[LAK with a full core hole on r2SCAN geometries] amorphous InGaZnO4 of low density (5.53 g/cm³), O atom (neighbours Ga at 1.80 Å (which has 3 O), Zn at 2.20 Å (5 O), In at 2.22 Å (5 O), In at 2.40 Å (6 O); 2.51 Å from the defect) at an O vacancy (charge +2; the missing O was bonded to 2 In, 1 Ga and 1 Zn; nearest metals Ga at 2.2 Å, In at 2.3 Å, In at 2.6 Å, Zn at 3.7 Å and Zn at 3.7 Å), 1 eV broadening, energy scale calibrated to ZnO's measured peak (remark: not checked against measurements; a learned potential made the glass; includes a lasting rearrangement of the glass): cross section at the 1st of 2 maxima in the O K-edge NEXAFS spectrum = 1.14 Mb, O K-edge absorption cross section at the 2nd of 2 peaks = 0.82 Mb
[HSE06 hybrid DFT] 4H-silicon carbide in P6_3mc, Sn_Si–Vac_Si, at the energy minimum of the migration path (remark: a rival form or path lies close; not checked against measurements): V_rel (q = -2, EF = VBM) = 13.1 Å³, relaxation volume at charge -2, Fermi level at the bottom of the conduction band = 12.3 Å³
[r2SCAN ΔSCF] indium zinc oxide (amorphous, 5 In per 1 Zn), In atom (neighbours O at 2.05, 2.06, 2.13 and 2.14 Å; H at 1.92 Å; nearest metal Zn at 3.06 Å; 1.92 Å from the defect) at an O vacancy holding two H (charge +2; as one H on metal and a hydroxyl; the missing O was bonded to 3 In; nearest metals In at 2.1 Å, In at 2.1 Å, In at 2.3 Å, In at 3.4 Å and In at 3.6 Å) (remark: not checked against measurements; a learned potential made the glass; includes a lasting rearrangement of the glass; without the cell's charged background, about 0.2 eV higher per unit of positive charge): indium 3d core-level binding energy minus its mean value in the film without defects = 0.13 eV
[PBE0-D3(BJ)//ωB97X-D3(BJ)] gas-phase ion-pair formation e⁻ + MgCp → Mg⁺ + Cp⁻ + e⁻ (remark: not checked against measurements): Eth (thermochemical, 0 K) = 7.83 eV
[PBEsol ΔSCF on r2SCAN+rVV10 geometries] Ir(111), with a quarter layer of O in fcc hollows (2×2), surface Ir atom (bonded to 9 Ir, and to Cl of the adsorbate; 1.2 Å below the adsorbate-free surface's top heavy atom; one of 3 alike) beside reacted Cl2 (split into 2 × Cl (on Ir)), coverage 0.98 per nm² (remark: other products may be lower): Ir 4f7/2 core-electron binding energy (CEBE) from EF on a scale anchored to one measured line = 60.64 eV, Ir 4f7/2 chemical shift referenced to the substrate's own Ir 4f7/2 line = -0.16 eV
[rev-vdW-DF2 with spin-orbit coupling] 2L WSe2 (3R, AbA/BcB), stacking listed bottom to top, anions in uppercase, symmetric dual-gate doping, electronic temperature 300 K, fixed atomic positions (remark: not checked against measurements; rough if the carriers fill a light pocket): μ − E_VBM at an areal hole density of 3×10¹³ cm⁻² = -79 meV, μ − E_VBM at an areal hole density of 1×10¹³ cm⁻² = -32 meV, μ − E_VBM at an areal hole density of 0.3×10¹³ cm⁻² = 7 meV, Fermi level position with respect to the CBM for 0.3×10¹³ electrons/cm² = -44 meV, Fermi level position with respect to the CBM for 1×10¹³ electrons/cm² = -7 meV, Fermi level position with respect to the CBM for 3×10¹³ electrons/cm² = 37 meV
[r2SCAN+rVV10] lanthanum and tantalum co-doped tetragonal-phase ZrO2 (P42/nmc), at 3.12% and 3.12% of cation sites, respectively, relaxed lattice parameters and positions (zero stress), one Zr30LaTaO64 SQS, no configurational averaging: effective CN of La = 7.8, mean La bond length = 2.397 angstrom, effective CN of Zr = 6.6, mean Zr bond length = 2.153 angstrom, effective CN of Ta = 4.4, mean Ta bond length = 1.934 angstrom
[r2SCAN+rVV10//rev-vdW-DF2] cyclo[C(CH3)(SiCl2)CHCHCHCH] ring adsorbed on Si-terminated PtSi(011) (b < a < c setting) (remark: the same calculation in rev-vdW-DF2 missed its lab check): formation energy with CH4(g), SiH4(g), HCl(g) and H2(g) as reference species = 2.79 eV
[PBEsol on r2SCAN+rVV10 geometries] (Mg, H) co-doped anatase TiO2 (1 Mg_Ti + 2 H_i in 16 f.u.), space group P1, fully optimized lattice, most stable atomic arrangement found, axes referred to ideal anatase with a ≤ b (remark: not checked against measurements): average titanium Born charge along a = 6.35 e, mean Born charge of titanium in the b direction = 6.35 e, average dynamical effective charge of titanium in the c direction = 5.44 e, average magnesium Born charge along a = 2.27 e, mean Born charge of magnesium in the b direction = 2.29 e, average dynamical effective charge of magnesium in the c direction = 2.50 e
[B2GP-PLYP-D3(BJ)//ωB97X-D3(BJ)] gas-phase dissociation BMe2(OSiMe3) → BMe2 + OSiMe3 (remark: not checked against measurements): bond cleavage energy at 0 K = 6.44 eV
[HSE06 hybrid DFT] c-silicon, Cu_Si defect, charge -2, spin 1/2, about Cs symmetry, nucleus: Si with 4 Si at 2.34 to 2.36 Å, 5.81 Å from the atom with the most spin (remark: the isotropic part lacks core polarization): ²⁹Si isotropic hyperfine coupling constant = -12.7 MHz, axial component b of the ²⁹Si hyperfine tensor (A∥ = a + 2b) = -2.33 MHz
[PBEsol (partly with r2SCAN force constants) + T-matrix and Boltzmann transport] β-silicon nitride, Pt_Si defect, q = -4, Pt displaced from the lattice site, without electron-phonon scattering, isotropic average (remark: the same calculation in r2SCAN missed its lab check on dopants that give free carriers; the defect's scattering is probably a little low; this method makes the pure crystal's conductivity far too high): lattice heat conductivity for 1 × 10¹⁷ defects per cubic centimetre at 300 K = 162 W/mK, lattice thermal conductivity (LTC) with 1 × 10^18 defects/cm^3 at T = 300 K = 151 W/mK, κL at 300 K with 1 × 10¹⁹ defects/cm³ = 103 W/mK, 300 K lattice thermal conductivity at a defect density of 1E20 cm-3 = 37.1 W/mK
[scalar-relativistic r2SCAN] an isolated pair of neutral Li and Au atoms, lowest electronic state found, positive if the Au end is positive: dipole moment function μ(R) at R = 0.125 Å = -0.08 D, dipole moment function μ(R) at R = 0.15 Å = -0.08 D, dipole moment function μ(R) at R = 0.2 Å = -0.12 D, dipole moment function μ(R) at R = 0.25 Å = -0.21 D, dipole moment function μ(R) at R = 0.3 Å = -0.30 D, dipole moment function μ(R) at R = 0.35 Å = -2.12 D
[ωB97X-D3(BJ)] gaseous Al(iPr)2, name: diisopropylaluminium: r(Al-C) (center to ligand) = 1.996 angstrom, angle subtended at Al by two C atoms = 115 deg
[ωB97M-V//ωB97X-D3(BJ)] dissociation of isolated TaCl⁻ to the Ta⁻ + Cl limit (remark: not checked against measurements; includes a large, rough spin-orbit shift; an atom's spin-orbit lowering may be too small): 0 K dissociation energy = 5.63 eV
[DD-r2SCAN] monoclinic hafnium oxide in P2_1/c, Zr_Hf–Vac_O, 3-fold Hf-coordinated O site, mean distance 2.08 Å, total magnetic moment 0 μB for q = +2 and 1 μB for q = +1 (remark: such values missed their lab check): free-to-bound emission linewidth at 0 K (electron capture in charge state +2) = 0.51 eV
[r2SCAN meta-GGA] melt-quenched TaN thin film on bcc Mo(211), film areal density 44×10¹⁴ cm⁻², averaged over 2 structural models, A = 146 Å² (remark: a learned potential made the layer): average interfacial Mo-N bond length (added atoms to substrate) = 2.19 angstrom, average interfacial Mo-Ta bond length (added atoms to substrate) = 3.00 angstrom
[scalar-relativistic r2SCAN] an isolated pair of neutral Be and Fe atoms, lowest electronic state found, positive if the Fe end is positive: dipole moment function μ(R) at R = 0.8 Å = -2.34 D, dipole moment function μ(R) at R = 0.9 Å = -0.99 D, dipole moment function μ(R) at R = 1 Å = 0.32 D, dipole moment function μ(R) at R = 1.1 Å = 1.11 D, dipole moment function μ(R) at R = 1.2 Å = 0.65 D, dipole moment function μ(R) at R = 1.3 Å = 1.07 D
[ωB97M-V/SMD//B3LYP-D4] HCl attack on an In(OH)2(H2O)-OIn(OH)2(H2O) cluster representing In2O3 with In–O bond rupture in aqueous medium, 3 additional explicit water molecules, 1 M preassociated etchant, incoming ligand binds to the metal first (remark: this method missed its lab check; includes the metal's uptake of water; the metal may hold too few waters; forms with a further bridge, which can be much lower, were left out): relative electronic energy of the pre-reactive complex (separated reactants set to zero) = -160.7 kJ/mol, electronic energy ΔE of the first TS (formation of the indium-chlorine bond) with the isolated reactants as zero = -147.9 kJ/mol, electronic energy of the intermediate (bond intact, new non-water ligand on the metal) relative to separated reactants = -184.2 kJ/mol, ΔE(TS2, In–O cleavage + H transfer) vs. separated reactants = -138.9 kJ/mol, electronic energy of the post-reactive complex measured from the reactants at infinite separation = -145.2 kJ/mol
[HSE06//r2SCAN+rVV10] initially bare Ge(100), with buckled dimers (p(2×2)), after adsorbing 3.1 HF per nm², reaction HF(g) → HF(surface, split or whole), 1.28 nm² cell (remark: r2SCAN+rVV10 missed its lab check on metals): average reaction energy from zero to this coverage = -1.47 eV, mean differential reaction energy over the coverage step from 1.6 per nm² to this coverage = -1.49 eV
[scalar-relativistic r2SCAN] isolated system of one neutral zinc atom and one neutral lutetium atom, most stable electronic state found: relative energy E_rel of the second-lowest vs. the lowest electronic configuration found at 2.6 Å = 0.45 eV, relative energy E_rel of the second-lowest vs. the lowest electronic configuration found at 2.8 Å = 0.30 eV
[LAK on r2SCAN geometries] amorphous oxide with a metal composition of In:Ga:Zn = 2:1:1, O atom (bonded to 2 In and 1 Ga; to 3 In and 1 Ga without the defect; 2.69 Å from the defect) at an O vacancy (charge +2; the missing O was bonded to 2 In and 2 Ga; nearest metals In at 2.2 Å, In at 2.5 Å, Ga at 2.5 Å, Ga at 2.6 Å and In at 3.0 Å) (remark: such values missed their lab check; a learned potential made the glass; includes a lasting rearrangement of the glass): nuclear quadrupole coupling constant C_Q of ¹⁷O = 3.18 MHz
[r2SCAN+rVV10] one Nb atom on free-standing nanoporous graphene with a pore made by removing one carbon hexagon, its 6 rim atoms replaced by N, relaxed adsorbed position, 66 atoms per periodic cell of the sheet: WF, atom side = 4.05 eV
[harmonic transition-state theory on r2SCAN+rVV10//rev-vdW-DF2] *CH3CH2CHC → *CH3CHCHC + *H over Ru(10-15) (remark: the same calculation in rev-vdW-DF2 missed its lab check on barriers): log10(kf/s⁻¹) at 200 °C = 12.9, log10(kf/s⁻¹) at 300 °C = 12.8, log10(kf/s⁻¹) at 400 °C = 12.8, log10 of the site-normalized backward rate constant in s⁻¹ at unit coverages, 300 °C = 6.2
[HSE06 hybrid DFT] Al7InN8 in Cm, As_i defect, ordered alloy (remark: a lower state may be missing; not converged with the cell's size; the host's gap may be too narrow; this method missed its lab check): transition level ε(0/-1) measured from the VBM = 3.00 eV, transition level ε(0/-1) measured down from the CBM = 1.55 eV
[transition-state theory on r2SCAN+rVV10] a-Al2O3 (7.2 OH/nm²), reaction O-H* + MoO2Cl2 → O-MoO2Cl* + HCl at a full inhibitor layer of hexafluoroacetylacetone (enol) (bound by Hhfac + OH* → C5HO2F6* + H2O; 2.7 per nm²), less one molecule per cell,, supercell area 1.11 nm², p_gas = 10 Pa (remark: not checked against measurements; one patch of a glass that a learned potential made; the slab has a lower form; with estimated vibrations): log10 of the net rate per site in s⁻¹ at 250 °C, ignoring competing reactions = -0.7, log10 of the net rate per site in s⁻¹ at 400 °C, ignoring competing reactions = -1.1, log10 of the net rate per site in s⁻¹ at 550 °C, ignoring competing reactions = -1.4
[rev-vdW-DF2] reaction C2H2* → 2 CH* on Al-terminated γ-TiAl(110) (remark: this method missed its lab check): barrier height from the adsorbed reactant to the transition state = 0.31 eV, apparent activation barrier, referenced to the gas-phase reactant = -2.36 eV
[transition-state theory on HSE06-D3(BJ)//r2SCAN+rVV10 with a ωB97M-V cluster correction] Cl-terminated Si0.5Ge0.5(100)-(2×1) with one Cl per dimer atom, etch step (*Ge)(*Si)(*SiCl)GeCl + HCl(g) → (*Ge)(*Si)GeCl2 + *SiHCl (HCl breaking the Ge-Si dimer bond), at the Ge that starts bonded to Cl at 2.16, Si at 2.41, Si at 2.47 and Ge at 2.44 Å, whose 2.47 Å bond breaks, 1.22 nm² cell (remark: r2SCAN+rVV10 missed its lab check on barriers; a lower path may exist; one random arrangement of the alloy): log10 of the rate of passage through the TS in s⁻¹ per free site from the gas-phase reactant at 1 Torr and 25 °C = -30.0, log10 of the rate of passage through the TS in s⁻¹ per free site from the gas-phase reactant at 1 Torr and 250 °C = -15.8, log10 of the rate of passage through the TS in s⁻¹ per free site from the gas-phase reactant at 1 Torr and 600 °C = -8.1, log10 of the rate constant in s⁻¹ for reaction from the adsorbed state at 25 °C = -23.3
[scalar-relativistic Hartree-Fock] isolated system of one neutral neon atom and one neutral lutetium atom, lowest-energy state found, classical scattering from the repulsive branch, as a function of c.m. collision energy (remark: not checked against measurements): momentum-transfer cross section at 100 eV = 3.30 Å², momentum-transfer cross section at 300 eV = 1.92 Å², momentum-transfer cross section at 1000 eV = 1.01 Å², momentum-transfer cross section at 3000 eV = 0.500 Å²
[ωB97M-V//ωB97X-D3(BJ)] gaseous SnMe(NH2)3, name: triamido(methyl)tin: N 2p character of the vertically ionized orbital = 98 %, r.m.s. radius of the orbital that loses an electron on vertical ionisation = 2.1 angstrom
[harmonic transition-state theory on RPBE//rev-vdW-DF2] the reaction CNHC* → CNC* + H* on Ni(111): log10(kf/s⁻¹) at 200 °C = 0.9, log10(kf/s⁻¹) at 300 °C = 3.0, log10(kf/s⁻¹) at 400 °C = 4.5, log10 of the site-normalized backward rate constant in s⁻¹ at unit coverages, 300 °C = 0.7
[HSE06 hybrid DFT] interface model of orthorhombic Hf0.5Zr0.5O2(100) on a-SiO2, Si atom (bonded to 3 O at 1.62 Å and 1 Si at 2.41 Å; 1.3 Å from the defect's centre; 3.1 Å into the amorphous SiO2 from the interface) at an O vacancy (charge 0; 2.1 Å into the amorphous SiO2 from the interface) in a stack (remark: one small model of the interface; the alloy is an ordered stand-in): silicon partial atomic charge (IAO scheme, ground state) = 1.45 e